| crystal | symmetry | observed | functional | calculated least direct gap [eV] |
|---|---|---|---|---|
| Ca6ZrO8 | Fm-3m | - | HSE06 | 5.76 |
| Cu3AsSe4 | Pmn21 | Cu3AsSe4 (I-42m): band gap = 0.88 eV (298 K) | HSE06 | 0.15 |